Compound  Space group  System  Method  Result
Ir3LaTi2  No. 123  -  DFT (PBEsol)  lowest optical-branch frequency at the BZ center (negative for an imaginary mode) 71.67 1/cm
B2 CoGa  Pm-3m  +1% uniaxial strain along [001]  DFT-LDA  lowest optical-branch frequency at the BZ center (negative for an imaginary mode) 248.1 1/cm
InTaO4  Cmmm  +1.5% shear strain between [010] and [100]  r2SCAN+D3(BJ)-ATM  lowest optical-branch frequency at the BZ center (negative for an imaginary mode) 29.25 1/cm; average high-frequency dielectric constant 4.587; polarization-averaged long-wavelength refractive index 2.142
RuNi2Ga3  P4/mmm  -  DFT (PBEsol)  lowest optical-branch frequency at the BZ center (negative for an imaginary mode) 87.29 1/cm
Sr2PtH4  I4/mmm  -1% biaxial strain in the (001) plane  optB88-vdW  lowest optical-branch frequency at the BZ center (negative for an imaginary mode) 86.53 1/cm
NaLaTe2  R-3m  -  DFT (PBEsol)  lowest optical-branch frequency at the BZ center (negative for an imaginary mode) 89.50 1/cm; average high-frequency dielectric constant 7.420; average κL at 300 K 1.836 W m⁻¹ K⁻¹; κL perpendicular to c at 300 K 2.256 W m⁻¹ K⁻¹; κL along the c axis at 300 K 0.996 W m⁻¹ K⁻¹; mean phonon thermal conductivity κph at 300 K, excluding phonon-isotope scattering 1.854 W m⁻¹ K⁻¹
LuO6Sc3  No. 146  -  DFT (PBEsol)  lowest optical-branch frequency at the BZ center (negative for an imaginary mode) 155.1 1/cm; average high-frequency dielectric constant 4.708; polarization-averaged long-wavelength refractive index 2.170; refractive index difference ne − no -0.077
LaScO3 (lanthanum scandate)  No. 187  -  r2SCAN meta-GGA  lowest optical-branch frequency at the BZ center (negative for an imaginary mode) 104.5 1/cm; average κL at 300 K 10.31 W m⁻¹ K⁻¹; κL perpendicular to c at 300 K 9.187 W m⁻¹ K⁻¹; κL along the c axis at 300 K 12.57 W m⁻¹ K⁻¹; mean phonon thermal conductivity κph at 300 K, excluding phonon-isotope scattering 10.32 W m⁻¹ K⁻¹
In2Al3N5  R3m  -  r2SCAN meta-GGA  lowest optical-branch frequency at the BZ center (negative for an imaginary mode) 63.49 1/cm; average high-frequency dielectric constant 5.396; polarization-averaged long-wavelength refractive index 2.323
H6Mg2Sr  No. 123  at 12 GPa  optB86b-vdW  lowest optical-branch frequency at the BZ center (negative for an imaginary mode) -273.0 1/cm
MgSSe2Zn2  No. 71  -  PET-MAD-S 1.6 (machine-learned potential)  lowest optical-branch frequency at the BZ center (negative for an imaginary mode) 46.58 1/cm
InPbSb2  No. 166  -  HISS  lowest optical-branch frequency at the BZ center (negative for an imaginary mode) 64.94 1/cm